Computed values

Task: estimate the r2SCAN meta-GGA result for V2In in I4/mmm.
Answer: phonon-limited resistivity at 300 K 16.5 μΩ cm

Task: estimate the DFT (PBEsol) result for In4NSb2As in Pmm2.
Answer: volume 27.2 Å³ per atom

Task: estimate the OFR2 result for BaAgCuAs2 in I-4m2.
Answer: volume 21.4 Å³ per atom

Task: estimate the r2SCAN0 result for MgCd4S2Se3 in Imm2.
Answer: calculated smallest direct gap 2.913 eV